DFT results

1. SiO₂ layer on Si(001) (model no. 4), Si dangling bond (backed by three Si, a centre of the Pb family) near the interface, 1.3 Å into the Si from interface 1, total charge 0, reaction: Si• + H2 → Si-H + H: HISS (remark: one path at one site in one model; the released atom ends up bonded, not free; the same calculation in HSE06 missed its lab check) energy of the initial state relative to the neutral dangling bond alone and H2 in the gas 0.41 eV, energy of the transition state relative to the neutral dangling bond alone and H2 in the gas 1.16 eV, energy of the final state relative to the neutral dangling bond alone and H2 in the gas 0.65 eV, reaction energy from separated reactants to separated products 1.04 eV